DFT results

formula, symmetry, system, method, result
Mg2RuZn, Fm-3m, -, DFT (r2SCAN), magnetic moment per atom 0.00 μB per atom
RbNa2Zn3As3, No. 193, start: r²SCAN, GW (G0W0@r2SCAN), calculated Eg 1.20 eV
Mg(BF4)I, No. 138, -, DFT (r2SCAN), formation energy from the elements -2.82 eV per atom
LaRhAgSn2, P4/nmm, -, DFT (r2SCAN), formation energy from the elements -0.68 eV per atom